According to hybrid DFT (HSE06), pyrite-type SiP2 (Pa-3) (remark: doubtful: it includes the strain energy of another functional's geometry) has a ΔH<sub>f</sub> of -0.1 eV atom⁻¹.
At the DFT-PBEsol level, Ag<sub>2</sub>In (C2/m, #12) shows a mean distance d<sub>avg</sub> of the 12 nearest atoms from the Ag site of 2.963 Å.
According to rVV10, C8H5BrN2O6 (P-1) has an atomic volume of 11 Å^3/atom.
According to DFT (LDA), PdSn4 (Ccce) (+1% biaxial strain in the (001) plane) (remark: doubtful) has an electronic DOS in a window of about ±0.2 eV centered on the Fermi energy of 0.411 states/eV per atom.
At the DFT (r2SCAN) level, Sn3GeTe4 (P2/c) (-3% uniaxial strain along [001]) shows an atomic volume of 31 Å^3/atom.
At the DFT (r2SCAN) level, Fe<sub>2</sub>MnPdNi<sub>4</sub> (P4/mmm, #123) shows an electronic DOS in a window of about ±0.2 eV centered on the Fermi energy of 0.606 states/eV per atom, a DOS spin polarization near E<sub>F</sub> of -53.52 %, a largest local spin magnetic moment μ<sub>spin</sub> of 3.598 Bohr magnetons and an orbital magnetic moment of the most magnetic element of 0.057 Bohr magnetons.
At the BEEF-vdW level, TaW<sub>2</sub>MoSe<sub>8</sub> (Imm2, #44) shows an electronic DOS in a window of about ±0.4 eV centered on the Fermi energy of 0.328 states/eV per atom.
At the DFT-PBEsol level, Ag<sub>2</sub>Zn<sub>2</sub>AlGaSe<sub>6</sub> (P1, #1) shows an atomic volume of 24 Å^3/atom.